CuAu-type NbIr, lutetium substitutional on niobium (LuNb), 12.5% Lu-doped / v2-sregTM / electronic density of states near the Fermi level (within about 0.4 eV) 0.750 states/eV per atom